crystal  case  method  remark  result
fluorinated (-111) surface of monoclinic HfO2 with 18.3 F atoms per nm²  C atom (bonded to 2 H, C and S) of intact adsorbed EtSH, adsorption density 0.76 nm⁻²  PBEsol ΔSCF on r2SCAN+rVV10 geometries  its lab check passed, but had no case like this; the surface is metastable, as it has a lower form; a bond of the surface opens  C 1s BE (vs. E_vac of the adsorbate-free surface, one-point calibration to experiment) 291.49 eV
the reaction CH3CH(CH3)CH(CH3)CH3* → CH3CH(CH3)C(CH3)CH3* + H* on Al-terminated RuAl(100)  -  RPBE//rev-vdW-DF2  the reactant is unbound in this method, so this means little  activation energy (E_a) relative to the adsorbed reactant state 2.14 eV
antiparallel bilayer of CdI2-type ZnCl2 on H-MoTe2 in AbA AcB stacking  anion positions in capital letters, lowest plane first, strained to remove the lattice mismatch  optB86b-vdW  not checked against measurements; sensitive to the choice of valence shells  energy difference ΔE with respect to the AbA BaC stacking order 54.84 meV per unit cell; interlayer spacing d (between the facing atomic planes) 3.889 Å
surface-bound OH on the Al-terminated (001) plane of theta-phase CuAl2  surface cell area 1.46 nm²  RPBE//rev-vdW-DF2  not checked against measurements; the surface itself rearranges  integral formation energy per adsorbate at 10.9 nm⁻², H2O(g)/H2(g) references -1.16 eV
amorphous HfO2 on amorphous InGa3Zn2O8  In atom (bonded to 7 O at 2.16 to 2.44 Å; 2.4 Å into the amorphous InGa3Zn2O8 from the interface) in a stack  HSE06 hybrid DFT  one small model of the interface  indium partial atomic charge (IAO scheme, ground state) 1.20 e
SiICH3* dissociation into CH3* + SiI* on the silicon-terminated (210) surface of TiSi (b < c < a setting)  -  optB88-vdW//rev-vdW-DF2  not checked against measurements  reaction energy with each species adsorbed separately 0.70 eV
Fd-3m silicon host with tellurium impurities at 3.12% occupancy of the Si site (1.5×10²¹ cm⁻³)  non-SOC calculation, ordered array of neutral impurities, host at its undoped r2SCAN lattice constants  TASK on r2SCAN geometries  the same calculation in HSE06 missed its lab check  calculated host band gap change from the same number of free electrons alone (jellium countercharge, no dopant atoms) -0.067 eV; m*_opt (undoped host + jellium, same electron concentration) 0.359 m0; unscreened ħω_p (undoped host, same electron count, jellium background) 3.45 eV
a-Si3N4 with 4.3 NH2/nm² and 4.3 NH/nm²  (cyclopentadienyl)tris(dimethylamido)hafnium adsorbed on a full inhibitor layer of benzotriazole (bound by benzotriazole + NH2* → C6H4N3* + NH3; 3.4 per nm²), less one molecule per cell,, 1.16 nm² supercell  ωB97M-V//r2SCAN+rVV10  not checked against measurements; one patch of a glass that a learned potential made; the slab has a lower form  non-dissociative adsorption energy (negative if bound) -1.21 eV
alpha-AlF3 (01-12) slab with one surplus AlF3 formula unit on the surface  ligand transfer F* + AlCl(CH3)2 → CH3* + AlFCl(CH3), which hands CH3 to the added Al atom (originally bonded to 5 F; already with 2 CH3 in place of as many F), 1.92 nm² surface cell  HSE06-D3(BJ)//r2SCAN+rVV10  not checked against measurements  E_ads of the reactant prior to reaction (more negative = stronger binding) -2.21 eV
monoclinic-phase (001) HfO2 on top of a-SiO2  Hf atom (bonded to 6 O at 2.02 to 2.22 Å; 2.4 Å from the defect's centre; 1.5 Å into the monoclinic HfO2 from the interface) at an O vacancy (charge -1; spin moment 1 μB; 0.2 Å into the monoclinic HfO2 from the interface) in a stack  PBEsol ΔSCF on HSE06 geometries  atoms' shifts narrowly missed their lab check; one small model of the interface; the mean of any spin-split line; the frozen core made Hf's shifts 21% too large in test molecules  Hf 4f core-level shift (CLS) referenced to the same atom in the defect-free cell -1.19 eV
Co_6/graphene  minimum-energy configuration found, non-reacted with the surface  rev-vdW-DF2  the same calculation in r2SCAN+rVV10 missed its lab check  energy gain per atom on clustering of isolated adatoms (positive if clustering is favorable) 1.81 eV; energy to remove one atom from the cluster as an isolated adatom 3.10 eV; formation energy per atom relative to the bulk metal 2.21 eV; E_bind per atom, free-atom reference (positive = stable) 2.96 eV; E_frag (4 + 2 atoms, fragments adsorbed) 3.20 eV; E_frag (3 + 3 atoms, fragments adsorbed) 3.40 eV
cubic aluminum monophosphide  Mo_Al, charge state +1, 2 unpaired electrons, free-carrier scattering neglected, defect concentration 1 × 10²⁰ cm⁻³  r2SCAN + T-matrix and Boltzmann transport  this method missed its lab check on dopants that give free carriers; the defect's scattering is probably a little low; leaves out scattering by the defect's spin or reorientation  decrease in the lattice contribution to the thermal conductivity at 300 K 55 %; thermal resistivity increment ΔW (300 K) 11 m K/kW